Simulation summary

| Compound | Case | Method | Remark | ¹¹⁵In nuclear quadrupole coupling constant (C_Q) [MHz] | EFG asymmetry parameter η |
|---|---|---|---|---|---|
| amorphous form of InGaZnO4 | In atom (with a share of the trapped electrons; neighbours O at 2.10, 2.18 and 2.20 Å; nearest metal Zn at 2.66 Å; 2.08 Å from the defect) at an O vacancy (charge 0; the missing O was bonded to 2 Ga and 1 Zn; nearest metals In at 2.1 Å, Zn at 2.1 Å, Ga at 2.2 Å, Ga at 2.9 Å and In at 3.2 Å) | LAK on r2SCAN geometries | such values missed their lab check, which had only other elements; a learned potential made the glass | -289 | 0.49 |